diamond (carbon), B_C-Al_C, charge -1, spin 1/2, about C3v symmetry, nucleus: B with 3 C at 1.54 Å and 1 Al at 1.86 Å, part of the defect and with the most spin | HSE06 | ¹¹B quadrupolar coupling constant C_Q 1.21 MHz | η_EFG 0.00 | net unpaired spin inside the atomic Voronoi polyhedron 0.462 electrons | net s-electron spin within the atom's projector augmented-wave sphere 0.021 electrons | p-orbital spin population in the atom's PAW sphere 0.331 electrons
α-quartz germanium oxide, V_O-Hf_Ge, charge +1, spin 1/2, about C1 symmetry, nucleus: Hf with 5 O at 1.88 to 2.40 Å, part of the defect, 4.49 Å from the atom with the most spin | DD-PBE0 on HSE06 geometries (remark: this charge is never the stable one) | net unpaired spin inside the atomic Voronoi polyhedron 0.000 electrons
otherwise clean Si₀.₅Ge₀.₅(001)-(2×1) coherently strained to Si (−2.0% strain), reaction SiCl3* → SiCl2* + Cl* (decomposition of an adsorbed fragment; the group's Cl moves to a surface Si atom that is two bonds from its site, and its Si atom bonds to a surface Ge atom that is two bonds from its site) at the two atoms of one dimer (Si-SiCl3 and Si-Cl), surface cell area 2.36 nm² | HSE06-D3(BJ)//r²SCAN+rVV10 (remark: not checked against measurements; one random arrangement of the alloy) | energy of reaction to the product, lowest-energy site found -0.47 eV
Sn_6 on clean C54 TiSi₂(001), most stable structure located, not reacted with the substrate | RPBE (remark: the same calculation in r2SCAN+rVV10 missed its lab check; rests on an intact structure that is metastable against reacting with the surface; the thin slab distorts; the surface is metastable, as it has a lower form) | reaction energy for cluster(N) → cluster(N−1) + isolated adatom, all adsorbed -0.05 eV | energy required to break up into separate 3- and 3-atom clusters on the surface 0.22 eV
intermediate in the aqueous cleavage of the Si-H bond of Si(OSiH3)(SiH3)2-H (a cluster model of silicon's native oxide) by HF2⁻ with NH4⁺, 3 further explicit waters, etchant at 1 mol/L, its parts already together, associative path; at this point: adduct | B3LYP-D4/C-PCM | distance between the central Si and the leaving H 1.482 Å | interatomic distance between Si and F in the new bond 1.892 Å | angle between the newly bound group and the leaving group at the reaction center 86 degrees
GaN(0001) surface with Cl at three-quarter coverage with respect to the top Ga layer, one impact of a neutral 50 eV Ar atom, impinging along the normal, lateral distances 1.65 Å to Cl raised 1.8 Å above the top and 1.91 Å to Cl raised 1.8 Å above the top, 0 K slab, depths referenced to the host's top atom (positive below, negative above) | r²SCAN molecular dynamics (remark: one trajectory, not a mean) | nearest-neighbor distance d_NN of the projectile at 0.8 fs 3.66 Å | nearest-neighbor distance d_NN of the projectile at 5 fs 3.10 Å | nearest-neighbor distance d_NN of the projectile at 9.2 fs 2.57 Å | nearest-neighbor distance d_NN of the projectile at 13.5 fs 2.14 Å | nearest-neighbor distance d_NN of the projectile at 18 fs 1.88 Å | nearest-neighbor distance d_NN of the projectile at 22.9 fs 1.86 Å
niobium diffusion along the [1̄11]-tilt Σ13 (431) symmetric grain boundary in bcc Mo | r2SCAN (remark: this method missed its lab check) | E(substitutional Nb) − E(most stable Nb state there) 0.00 eV | relative stability of the Nb_Mo–V_Mo pair (energy above the most stable Nb state there) 1.67 eV | energy of interstitial or interstitialcy Nb above the most favourable Nb configuration there 2.29 eV
Pb-doped 3C-SiC (F-43m) with 6.25% of the Si sites substituted (3.0×10²¹ cm⁻³), periodic dopants in the neutral charge state, lattice vectors of the r2SCAN-relaxed undoped host, spin-orbit effects omitted | LAK on r²SCAN geometries (remark: not checked against measurements) | theoretical host bandgap before doping 2.134 eV | theoretical gap between occupied and unoccupied bands of the doped supercell at the sampled k-points 2.145 eV
amorphous Si₃N₄ surface bearing 4.3 fluorine atoms and 4.3 NH groups per square nanometer, etch step (*N)3SiF + Cl(g) → (*N)2SiClF + *N• (Cl• breaking the Si-N back bond, from the Si side), before the step the site Si has bonds of 1.58 (to F) and 1.73, 1.77 and 1.80 Å (to N), of which the 1.80 Å one breaks, 1.16 nm² slab cell | rev-vdW-DF2//r²SCAN+rVV10 (remark: r2SCAN+rVV10 missed its lab check on barriers; a barrierless path may exist; a lower path may exist; for an etchant aimed at that atom, though a free one may go elsewhere; its edge-sharing tetrahedra may be unusually reactive; one patch of a glass that a learned potential made; one site of one small amorphous model; semilocal DFT tends to lower or remove radicals' barriers; the surface is metastable, as it has a lower form; without the halogen atom's spin-orbit coupling) | ΔE_TS vs. isolated reactants -0.28 eV
cubic gallium(III) arsenide, Taᵢ defect, M_tot = 3 μ_B at q = +2, M_tot = 2 μ_B at q = +1 | r2SCAN (remark: such energies were too low in their lab check) | E_em for electron capture at q = +2 (vertical, if radiative) 0.14 eV | vertical electron photoionization energy of the defect in charge state +1 0.48 eV | E_em for hole capture at q = +1 (vertical, if radiative) 0.48 eV | vertical optical ionization energy, hole to the valence band, initial charge state +2 0.82 eV
decomposition of SiCl₄* to SiCl₃* + Cl* over silicon-terminated tetragonal WSi₂(112) with preadsorbed nitrogen (7.2 atoms/nm²), 1.24 nm² surface supercell | harmonic transition-state theory on optB88-vdW//rev-vdW-DF2 (remark: the same calculation in rev-vdW-DF2 missed its lab check on clean surfaces' barriers; the barrier may be too high, as the path starts above the reactants' lowest state; the saddle has no imaginary mode on a rigid slab; the surface itself rearranges; the layer rearranges into a higher form than its reference, and a lower one may exist) | log10 of the probability of reaction per impinging gas molecule at 300 °C, provided the layer does not block it -9.1
a-Al₂O₃/a-InGa₃Zn₂O₈ stack, Al atom (bonded to 4 O at 1.74 to 1.83 Å; 2.7 Å from the defect's centre; 2.7 Å into the amorphous Al2O3 from the interface) at an O vacancy with added 2 H (charge +4; 0.4 Å into the amorphous Al2O3 from the interface) in a stack | PBEsol ΔSCF on HSE06 geometries (remark: atoms' shifts narrowly missed their lab check; one small model of the interface; includes a wider rearrangement of the stack; an unsure alignment; the passivant doesn't stay bonded at the defect; the frozen core made Al's shifts 12% off in test molecules) | Al 2p binding energy shift relative to the average inside the defect-free amorphous Al₂O₃ 1.32 eV | Al 2p core-level shift in the initial-state approximation, relative to the average for atoms inside the amorphous Al₂O₃ in the absence of the defect 1.29 eV | Al 2p CLS, screening part (ref. mean line inside defect-free a-Al₂O₃) 0.03 eV